Computed values

Compound & Case & Functional & Remark & Apparent activation energy along the proposed path, relative to the reactant in the gas phase [eV] \\
\hline
loss of one Cl atom from adsorbed Al(CH$_{3}$)Cl$_{2}$ to the Mo(110) surface, leaving Al(CH$_{3}$)Cl* and Cl* & - & RPBE//rev-vdW-DF2 & no saddle, as the path falls straight to the products; a reactant or product has no intact minimum; further bonds break past the saddle & -1.16 \\
splitting of surface-bound C$_{2}$H$_{2}$ into 2 surface-bound CH fragments on iridium(111) with a pre-existing carbon coverage of 3.9 atoms per nm² & 1.03 nm² cell & RPBE//rev-vdW-DF2 & the search may have missed a lower arrangement of the layer; the barrier may be far too high, as the top wasn't joined to the reactant; any barrier to entering the layer is left out; no saddle, as the path falls straight to the products & -0.90 \\